Within r2SCAN, vacancy-mediated Ge diffusion in tetragonal WSi₂ (I4/mmm, no. 139) (on Si's site, paired with a vacancy of Si) (remark: this method missed its lab check; may not be converged with the cell's size) is found to have an activation energy of diffusion at a fixed vacancy concentration of 0.59 eV.